DFT results

Ruthenium substituting for hafnium (Ru(Hf)) in monoclinic hafnium oxide (total spin moment of 1 μB in the -3 charge state and 0 μB in the -4 charge state, with a metastable structure in the -3 charge state) was studied in DFT (r2SCAN) (remark: one charge is never the lowest (negative U); one vibration describes it poorly; such values missed their lab check), where its Huang-Rhys parameter for charge state -3, from the relaxed geometry of charge state -4 equals 57, its ħω_eff, charge state q = -3, along the -3/-4 configuration coordinate equals 23 meV, its Huang-Rhys parameter for charge state -4, from the relaxed geometry of charge state -3 equals 58 and its ħω_eff, charge state q = -4, along the -3/-4 configuration coordinate equals 24 meV.

Al vacancy in AuAl (space group P21/m) (the 2e Al site whose nearest neighbor is Au at 2.59 Å, cell with β = 92°) was studied in RPBE + dilute-defect thermodynamics (remark: not checked against measurements), where its effective defect formation energy in the stoichiometric compound at low temperature equals 0.65 eV.